First-principles data

DFT-r2SCAN gives Pd₃ZnAl₂ [P4/mmm] a real permittivity ε′ at 633 nm of -9.3 and a dielectric loss factor ε″ at 633 nm wavelength of 3.1. DFT-r2SCAN gives La₃Pd₄Si₂ [C2/m] a real permittivity ε′ at 633 nm of -5.5 and a dielectric loss factor ε″ at 633 nm wavelength of 13. DFT-r2SCAN predicts that TiFe [Pm3̄m] has a real permittivity ε′ at 633 nm of 25 and a dielectric loss factor ε″ at 633 nm wavelength of 38. DFT-r2SCAN gives MgAg3Au2 [R32] a real permittivity ε′ at 633 nm of -20 and a dielectric loss factor ε″ at 633 nm wavelength of 7.3. DFT-r2SCAN predicts that YScNi₂ [Amm2] has a real permittivity ε′ at 633 nm of -4.2 and a dielectric loss factor ε″ at 633 nm wavelength of 20. DFT-r2SCAN predicts that Zr5Al [P-62m] has a real permittivity ε′ at 633 nm of -7.4 and a dielectric loss factor ε″ at 633 nm wavelength of 29. DFT-r2SCAN predicts that Mg₃Ag₂Bi [P4/mmm] has a real permittivity ε′ at 633 nm of -28 and a dielectric loss factor ε″ at 633 nm wavelength of 18. DFT-r2SCAN gives YAu₂Ga [R3̄m] a real permittivity ε′ at 633 nm of -12 and a dielectric loss factor ε″ at 633 nm wavelength of 8.1. DFT-r2SCAN gives Mg₆GaSi [Amm2] a real permittivity ε′ at 633 nm of -12 and a dielectric loss factor ε″ at 633 nm wavelength of 27. DFT-r2SCAN gives Mg4PtAu [R-3m] a real permittivity ε′ at 633 nm of -19 and a dielectric loss factor ε″ at 633 nm wavelength of 14. r2SCAN+rVV10 predicts that RaAs₃ [C2/m] has a real permittivity ε′ at 633 nm of 14 and a dielectric loss factor ε″ at 633 nm wavelength of 6.0. DFT-r2SCAN predicts that Y₂RhSi₃ [P6/mmm] has a real permittivity ε′ at 633 nm of 3.0 and a dielectric loss factor ε″ at 633 nm wavelength of 23. DFT-r2SCAN predicts that Sc₃RuIn₃Ge₂ [P6̄2m] has a real permittivity ε′ at 633 nm of 14 and a dielectric loss factor ε″ at 633 nm wavelength of 19. DFT-r2SCAN predicts that LaRhPdGa2 [I-4m2] has a real permittivity ε′ at 633 nm of -5.3 and a dielectric loss factor ε″ at 633 nm wavelength of 16. DFT-r2SCAN predicts that Sc₂MgNb [Cmmm] has a real permittivity ε′ at 633 nm of -4.0 and a dielectric loss factor ε″ at 633 nm wavelength of 19. DFT-r2SCAN predicts that ErAu [Cmcm] has a real permittivity ε′ at 633 nm of -10 and a dielectric loss factor ε″ at 633 nm wavelength of 16. DFT-r2SCAN gives Ca₄GaSnN₂ [Amm2] a real permittivity ε′ at 633 nm of 5.3 and a dielectric loss factor ε″ at 633 nm wavelength of 7.2. DFT-r2SCAN gives TaMn₂Ni₉ [P4/mmm] a real permittivity ε′ at 633 nm of 3.5 and a dielectric loss factor ε″ at 633 nm wavelength of 33. DFT-r2SCAN predicts that Sr₄Zn₂Ga [R3̄m] has a real permittivity ε′ at 633 nm of -7.7 and a dielectric loss factor ε″ at 633 nm wavelength of 9.7. DFT-r2SCAN gives ordered Hf₀.₅Zr₁.₅BiAs [P3m1] a real permittivity ε′ at 633 nm of 6.3 and a dielectric loss factor ε″ at 633 nm wavelength of 17. DFT-r2SCAN predicts that La₂Ni₃Ge₅ [Ibam] has a real permittivity ε′ at 633 nm of 2.1 and a dielectric loss factor ε″ at 633 nm wavelength of 19. DFT-r2SCAN gives AuIn₄ [Ccce] a real permittivity ε′ at 633 nm of -33 and a dielectric loss factor ε″ at 633 nm wavelength of 24. DFT-r2SCAN predicts that La₄AgGa₂ [R3̄m] has a real permittivity ε′ at 633 nm of -0.21 and a dielectric loss factor ε″ at 633 nm wavelength of 18. DFT-r2SCAN gives La₂Pd₃GaSi₄ [P4̄m2] a real permittivity ε′ at 633 nm of 2.7 and a dielectric loss factor ε″ at 633 nm wavelength of 16.